Computed values

Within DFT-r2SCAN, CsLiRu₂O₈ (C2/m, monoclinic) is found to have a site moments (Ru) of 0.39 μB.
Within DFT-r2SCAN, TiTaMo₆ (P4/mmm, tetragonal) is found to have a calculated band gap of 0.00 eV.
Within r2SCAN+U+rVV10, CrH₂F₂ (C2/m, monoclinic) is found to have a mean spins with what they induce (Cr) of 4 μB.
MgPd₄Pt (Cmmm, orthorhombic) was studied in DFT-r2SCAN, where its field gradient Vzz (Mg) equals -0.22 ×10²¹ V/m², its field gradient's asymmetry (Mg) equals 0.28, its quadrupole coupling size (Mg) equals 1.08 MHz and its highest NQR line (Mg) equals 0.318 MHz.
Within r2SCAN+rVV10, Ba6AsPo2I3 (C2/m) is found to have a field gradient Vzz (As) of 1.86 ×10²¹ V/m², a field gradient's asymmetry (As) of 0.20, a quadrupole coupling size (As) of 14.0 MHz, a highest NQR line (As) of 7.03 MHz, a field gradient Vzz (Po) of 6.00 ×10²¹ V/m² and a field gradient's asymmetry (Po) of 0.04.
Within DFT-r2SCAN, GaSnIrS₂ (Cm, monoclinic) is found to have a shear modulus of 55.9 GPa, a Young's modulus of 142 GPa, a Poisson ratio of 0.27, a density of 7.41 g/cm³, a hydrostatic bulk modulus of 102 GPa and a universal anisotropy index of 0.89.
ScMgAl (P6₃/mmc, hexagonal) was studied in DFT-r2SCAN, where its unscreened plasma energy of free electrons equals 3.09 eV, its least unscreened plasma energy over polarisations equals 2.89 eV, its lowest plasmon equals 13.51 eV, its sunlight absorbed by an opaque piece equals 43 %, its daylight through a 10 nm film equals 20 % and its width of hyperbolic range equals 0.00 eV.
CeYPdSe3 (Cmcm) was studied in DFT-r2SCAN, where its hole mass (along c) equals 0.35 m_e, its hole mass (along a) equals 1.4 m_e and its hole mass (along b) equals 1.4 m_e.